Computed values

At the vdW-DF-cx level, Cl substituting for S (next to 2 Hf and 1 V) in Hf2ZrVS8 (space group P2/m) (1 in 16) shows a density of electronic states g(E) within roughly 0.4 eV on either side of the Fermi level of 0.276 states/eV per atom, a spin polarization ratio near the Fermi energy of 88.91 %, a total magnetization of the cell of 2.99 Bohr magnetons and a maximum site-projected spin moment of 1.666 Bohr magnetons.
At the DFT (PBEsol) level, Ag2Au5Mg (space group C2/m) shows a density of electronic states g(E) within roughly 0.4 eV on either side of the Fermi level of 0.280 states/eV per atom.